Compound, Symmetry, Case, Theory, Remark, Result
CoNi5, P2/m, -, LAK, -, electronic DOS in a window of about ±0.2 eV centered on the Fermi energy 0.724 states/eV per atom; degree of spin polarisation around E_F -66.53 %; maximum site-projected spin moment 1.943 μB
CrNi7, P4/mmm, -, MEAM (force field), -, lowest zone-center optical phonon frequency (negative if imaginary) 155.9 cm^-1
Mn3Ir13, Amm2, -, HSE06, not the ground state, electronic DOS in a window of about ±0.4 eV centered on the Fermi energy 0.622 states/eV per atom; degree of spin polarisation around E_F 16.70 %; maximum site-projected spin moment 4.138 μB
Na2ZnSnSe4, I-42m, -, AM05, -, reciprocal of the direction-averaged inverse hole effective mass 0.601 m_0
TiNbRh2Cu, Ama2, -, GAM, -, atomic volume 16.0 Å3/atom
ordered Sb2S1.5SeTe0.5, P3m1, "+1.5% uniaxial strain along [1-100], other dimensions held", HSE06+D3, -, theoretical bandgap energy 0.66 eV
TaTiIr10, Pmmm, -, PBEsol, -, electronic DOS in a window of about ±0.4 eV centered on the Fermi energy 0.745 states/eV per atom
Ba6SnO8, Fm-3m, -1.5% biaxial strain in the (001) plane, HSE06, -, theoretical bandgap energy 2.87 eV
Nb8Ru, I4/mmm, -1% uniaxial strain along [100], r²SCAN, -, "electronic DOS in a window of about ±0.2 eV centered on the Fermi energy 0.935 states/eV per atom; strain energy 1.051 meV atom⁻¹; σ (uniaxial, tension positive) -1.922 GPa"
ordered GeTe0.5S1.5, C2, +1% uniaxial strain along [010], r²SCAN, -, electron effective mass 0.80 m_0
In2Al4P5Sb, P3m1, +1% biaxial strain in the (10-10) plane, PBEsol, -, strain energy 1.876 meV atom⁻¹; avg. in-plane stress (+ = tension) 1.376 GPa
Ba2CuO2Cl2, I4/mmm, -, r²SCAN, -, electronic DOS in a window of about ±0.2 eV centered on the Fermi energy 0.124 states/eV per atom